Calculations on TiSi2 (space group Fddd) (C54 structure, axes b < a < c, in shear on (011) along [01-1], other stresses relaxed) with DFT-r2SCAN (remark: past the first instability in r2SCAN) yield a change in volume when sheared to 21% strain of 5.3 %, a change in volume when sheared to 24.5% strain of 6.7 %, a change in volume when sheared to 28% strain of 8.1 % and a change in volume when sheared to 31.5% strain of 9.6 %.
With r2SCAN+rVV10, we obtain for one H2 molecule in MgSiO3 in non-crystalline form (static geometry at the minimum-energy site of one simulation cell, centre 2.22 Å from the closest atom of the guest-free glass, closest contact H···Mg = 2.21 Å) (remark: a learned potential made the glass) a maximum guest harmonic frequency in the frozen-host approximation of 4260 cm^-1, a harmonic vibrational frequency of the guest's 2nd highest mode with the glass atoms frozen of 710 cm^-1, a 3rd largest harmonic wavenumber of the guest species with the host immobilized of 520 cm^-1, a 4th highest harmonic normal-mode frequency of the gas species with the glass network fixed of 470 cm^-1, a 5th highest harmonic normal-mode frequency of the gas species with the glass network fixed of 420 cm^-1 and a 6th highest harmonic normal-mode frequency of the gas species with the glass network fixed of 190 cm^-1.
With ωB97M-V//PBE0-D3(BJ), we obtain for the gas-phase reaction Sn(dmamp)2 + HF → SnF(dmamp) + Hdmamp (dmamp: 1-dimethylamino-2-methyl-2-propoxo) (remark: not checked against measurements) a ΔH(298 K) of reaction of -19.1 kJ/mol, a free energy change ΔG for the reaction at 298 K, 1 bar of -38 kJ/mol, a free energy change ΔG for the reaction at 500 K, 1 bar of -53 kJ/mol and a free energy change ΔG for the reaction at 700 K, 1 bar of -66 kJ/mol.
With r2SCAN ΔSCF on HSE06 geometries, we obtain for an N atom (bonded to 1 N at 1.55 Å and 3 Si at 1.80 to 1.91 Å; 1.5 Å from the defect's centre; 6.3 Å into the amorphous Si3N4 from the interface) at an N dangling bond (backed by two Si) (charge +1; 5.3 Å into the amorphous Si3N4 from the interface) in a stack of SiO2 on the Si3N4 substrate in model 2 (remark: atoms' shifts narrowly missed their lab check; one small model of the interface) a ΔBE (N 1s, same atom, with defect minus without) of 2.92 eV.